Simulation summary

r2SCAN meta-GGA gives F4GaLi [Cmmm, orthorhombic] a V/N of 10 Å³/atom.